Calculated properties

| Formula | Space group | Theory | Result |
|---|---|---|---|
| InNbF6 | R-3 | r2SCAN+rVV10 | change of the mean refractive index with pressure 59.77 10⁻³ per GPa; largest acousto-optic figure of merit for longitudinal sound 120.7 10⁻¹⁵ s³/kg; largest Brillouin figure n⁷p²/ρv 855 10⁻⁹ m² s/kg |
| chalcopyrite MgSiP2 | I-42d | r2SCAN+rVV10 | change of the mean refractive index with pressure -0.26 10⁻³ per GPa; largest stress-optic coefficient 29.91 per TPa; largest acousto-optic figure of merit for longitudinal sound 2.58 10⁻¹⁵ s³/kg; largest Brillouin figure n⁷p²/ρv 112 10⁻⁹ m² s/kg |
| orthorhombic BaAlH5 | Pna21 | r2SCAN+rVV10 | change of the mean refractive index with pressure 14.74 10⁻³ per GPa; largest stress-optic coefficient 6.42 per TPa; largest acousto-optic figure of merit for longitudinal sound 7.60 10⁻¹⁵ s³/kg; largest Brillouin figure n⁷p²/ρv 293.6 10⁻⁹ m² s/kg |
| cubic perovskite rubidium magnesium fluoride | Pm-3m | r2SCAN+rVV10 | change of the mean refractive index with pressure 2.71 10⁻³ per GPa; largest stress-optic coefficient 0.78 per TPa; largest acousto-optic figure of merit for longitudinal sound 0.28 10⁻¹⁵ s³/kg; largest Brillouin figure n⁷p²/ρv 14.0 10⁻⁹ m² s/kg |
| CsBrCl2 | R-3m | r2SCAN+rVV10 | change of the mean refractive index with pressure 47.98 10⁻³ per GPa; largest stress-optic coefficient 48.2 per TPa; largest acousto-optic figure of merit for longitudinal sound 97.62 10⁻¹⁵ s³/kg; largest Brillouin figure n⁷p²/ρv 1101.4 10⁻⁹ m² s/kg |
| tetragonal KNbN2 | I-42d | DFT (r2SCAN) | change of the mean refractive index with pressure 0.72 10⁻³ per GPa; largest stress-optic coefficient 43.27 per TPa; largest acousto-optic figure of merit for longitudinal sound 15.2 10⁻¹⁵ s³/kg |
| Sr2GeSe4 | P21 | r2SCAN+rVV10 | change of the mean refractive index with pressure 30.44 10⁻³ per GPa; largest stress-optic coefficient 28.37 per TPa; largest acousto-optic figure of merit for longitudinal sound 70.7 10⁻¹⁵ s³/kg; largest Brillouin figure n⁷p²/ρv 743 10⁻⁹ m² s/kg |
| cubic Sr2RuH6 | Fm-3m | r2SCAN+rVV10 | change of the mean refractive index with pressure 8.04 10⁻³ per GPa; largest stress-optic coefficient 4.18 per TPa; largest acousto-optic figure of merit for longitudinal sound 3.11 10⁻¹⁵ s³/kg; largest Brillouin figure n⁷p²/ρv 102 10⁻⁹ m² s/kg |
| Cs2HgF4 | I4/mmm | r2SCAN+rVV10 | change of the mean refractive index with pressure 11.20 10⁻³ per GPa; largest stress-optic coefficient 9.27 per TPa; largest acousto-optic figure of merit for longitudinal sound 8.80 10⁻¹⁵ s³/kg; largest Brillouin figure n⁷p²/ρv 106.1 10⁻⁹ m² s/kg |
| HgZnVO4(OH) | Pnma | r2SCAN+rVV10 | change of the mean refractive index with pressure 11.84 10⁻³ per GPa; largest stress-optic coefficient 7.57 per TPa; largest acousto-optic figure of merit for longitudinal sound 17.3 10⁻¹⁵ s³/kg; largest Brillouin figure n⁷p²/ρv 574 10⁻⁹ m² s/kg |
| tetragonal boron trioxide (B2O3) | P41212 | r2SCAN+rVV10 | change of the mean refractive index with pressure 11.67 10⁻³ per GPa; largest acousto-optic figure of merit for longitudinal sound 6.92 10⁻¹⁵ s³/kg; largest Brillouin figure n⁷p²/ρv 207.3 10⁻⁹ m² s/kg |
| orthorhombic vanadium(V) oxide (V2O5) | Cmm2 | DFT (r2SCAN) | change of the mean refractive index with pressure 58.18 10⁻³ per GPa; largest stress-optic coefficient 28.97 per TPa; largest acousto-optic figure of merit for longitudinal sound 227.75 10⁻¹⁵ s³/kg; largest Brillouin figure n⁷p²/ρv 2430.9 10⁻⁹ m² s/kg |
| Sr4OI6 | P63mc | r2SCAN+rVV10 | change of the mean refractive index with pressure 23.25 10⁻³ per GPa; largest stress-optic coefficient 5.32 per TPa; largest acousto-optic figure of merit for longitudinal sound 16.1 10⁻¹⁵ s³/kg; largest Brillouin figure n⁷p²/ρv 248.3 10⁻⁹ m² s/kg |
| rutile-type ZrO2 | P42/mnm | r2SCAN+rVV10 | change of the mean refractive index with pressure -0.08 10⁻³ per GPa; largest stress-optic coefficient 14.5 per TPa; largest acousto-optic figure of merit for longitudinal sound 0.99 10⁻¹⁵ s³/kg; largest Brillouin figure n⁷p²/ρv 102.9 10⁻⁹ m² s/kg |
| rhombohedral K3Cu3P2 | R-3m | DFT (r2SCAN) | change of the mean refractive index with pressure 44.55 10⁻³ per GPa; largest stress-optic coefficient 105.18 per TPa; largest acousto-optic figure of merit for longitudinal sound 168.66 10⁻¹⁵ s³/kg; largest Brillouin figure n⁷p²/ρv 1652.6 10⁻⁹ m² s/kg |
| tetragonal KHBr2 | P4/mbm | r2SCAN+rVV10 | change of the mean refractive index with pressure 32.71 10⁻³ per GPa; largest stress-optic coefficient 17.5 per TPa; largest acousto-optic figure of merit for longitudinal sound 21.04 10⁻¹⁵ s³/kg; largest Brillouin figure n⁷p²/ρv 329.7 10⁻⁹ m² s/kg |
| YCl3 | P63/m | r2SCAN+rVV10 | change of the mean refractive index with pressure 18.95 10⁻³ per GPa; largest stress-optic coefficient 9.18 per TPa; largest acousto-optic figure of merit for longitudinal sound 11.7 10⁻¹⁵ s³/kg; largest Brillouin figure n⁷p²/ρv 290.6 10⁻⁹ m² s/kg |
| CsGaSe2-mC16 | C2/c | r2SCAN+rVV10 | change of the mean refractive index with pressure 59.29 10⁻³ per GPa; largest acousto-optic figure of merit for longitudinal sound 130.16 10⁻¹⁵ s³/kg; largest Brillouin figure n⁷p²/ρv 926 10⁻⁹ m² s/kg |
| tetragonal Tl6SeCl4 | P4/mnc | r2SCAN+rVV10 | change of the mean refractive index with pressure 87.29 10⁻³ per GPa; largest stress-optic coefficient 88.51 per TPa; largest acousto-optic figure of merit for longitudinal sound 498.9 10⁻¹⁵ s³/kg; largest Brillouin figure n⁷p²/ρv 2287.3 10⁻⁹ m² s/kg |
| Cs2Se2 | Immm | r2SCAN+rVV10 | change of the mean refractive index with pressure 47.23 10⁻³ per GPa; largest acousto-optic figure of merit for longitudinal sound 100.7 10⁻¹⁵ s³/kg; largest Brillouin figure n⁷p²/ρv 705.6 10⁻⁹ m² s/kg |
| AgPbSF | P4/nmm | r2SCAN+rVV10 | change of the mean refractive index with pressure 6.69 10⁻³ per GPa; largest stress-optic coefficient 30.08 per TPa; largest acousto-optic figure of merit for longitudinal sound 17.55 10⁻¹⁵ s³/kg; largest Brillouin figure n⁷p²/ρv 586 10⁻⁹ m² s/kg |
| monoclinic CaHgCl4 | P21/c | DFT (r2SCAN) | change of the mean refractive index with pressure 48.85 10⁻³ per GPa; largest acousto-optic figure of merit for longitudinal sound 118.35 10⁻¹⁵ s³/kg; largest Brillouin figure n⁷p²/ρv 1005.6 10⁻⁹ m² s/kg |
| cubic lithium barium hydride (LiBaH3) | Pm-3m | r2SCAN+rVV10 | change of the mean refractive index with pressure 11.49 10⁻³ per GPa; largest stress-optic coefficient 10.54 per TPa; largest acousto-optic figure of merit for longitudinal sound 4.84 10⁻¹⁵ s³/kg; largest Brillouin figure n⁷p²/ρv 244 10⁻⁹ m² s/kg |
| orthorhombic K2CuP | Cmcm | r2SCAN+rVV10 | change of the mean refractive index with pressure 22.56 10⁻³ per GPa; largest stress-optic coefficient 99.1 per TPa; largest acousto-optic figure of merit for longitudinal sound 183.47 10⁻¹⁵ s³/kg; largest Brillouin figure n⁷p²/ρv 715.9 10⁻⁹ m² s/kg |
| BaCaNH | P63mc | r2SCAN+rVV10 | change of the mean refractive index with pressure 20.12 10⁻³ per GPa; largest stress-optic coefficient 12.13 per TPa; largest acousto-optic figure of merit for longitudinal sound 33.67 10⁻¹⁵ s³/kg; largest Brillouin figure n⁷p²/ρv 857 10⁻⁹ m² s/kg |
| rhombohedral YInS2 | R-3m | DFT (r2SCAN) | change of the mean refractive index with pressure 34.44 10⁻³ per GPa; largest stress-optic coefficient 38.98 per TPa; largest acousto-optic figure of merit for longitudinal sound 62.66 10⁻¹⁵ s³/kg; largest Brillouin figure n⁷p²/ρv 3925.7 10⁻⁹ m² s/kg |
| Na2ZnSnS4 | I-4 | DFT (r2SCAN) | change of the mean refractive index with pressure 19.28 10⁻³ per GPa; largest stress-optic coefficient 83.54 per TPa; largest acousto-optic figure of merit for longitudinal sound 20 10⁻¹⁵ s³/kg |